Simulation summary

* ScInGaN3 (P3m1): DFT-r2SCAN m_h* (harmonic average over directions) 0.655 mₑ
* CaAuF5 (P-1): DFT-r2SCAN (remark: doubtful) m_h* (harmonic average over directions) 4.005 mₑ
* Al6AsSb5 (P3m1): PBEsol+SOC (remark: doubtful: the gap is so narrow that the bands may be inverted) m_h* (harmonic average over directions) 0.152 mₑ
* Cs2RbK3TeS2Se3 (P1): DFT (LDA) m_h* (harmonic average over directions) 3.228 mₑ, excess enthalpy over a mechanical mixture of R3 Rb3K3TeS2Se3 and R3 Cs3K3TeS2Se3 0.227 meV atom⁻¹
* Ca2CdZn3Se6 (P3m1): LDA+SOC m_h* (harmonic average over directions) 0.420 mₑ
* MgCd3Se2S2 (Cmm2): DFT (LDA) m_h* (harmonic average over directions) 0.305 mₑ, highest zone-center phonon frequency of the computed cell 337.4 cm⁻¹, excess enthalpy over a mechanical mixture of P-43m MgCd3S4 and P-43m MgCd3Se4 5.726 meV atom⁻¹
* CsLiGeF6 (P312): r2SCAN+rVV10 (remark: doubtful) m_h* (harmonic average over directions) 2.986 mₑ
* KNbTe2 (P-6m2): DFT (LDA) m_h* (harmonic average over directions) 0.808 mₑ